| Crystal | Space group | Functional | Remark | Result | measured |
|---|---|---|---|---|---|
| NbN on nitride planes Al·Al·Al·Al·Al·Al·Al on GaN at +0% strain | - | PBE | planes in order from the GaN | areal carrier density 14.2 10¹²/cm²; average barrier height 1.49 eV; minimum buckling height of the nitride planes 0.58 Å; 2DEG depth 13.1 Å; energy spacing of the quantised sub-bands 0.328 eV | - |
| MgBr₂ | No. 164 | r²SCAN+rVV10 | - | volumetric mass density 3.85 g cm⁻³; formation energy ΔE_cp relative to the most competing phases -929 meV/atom; cohesive energy E_c 3.30 eV atom⁻¹ | density = 3.72 g/cm³ (trigonal), cohesive energy = 3.12 eV per atom (heats of formation) |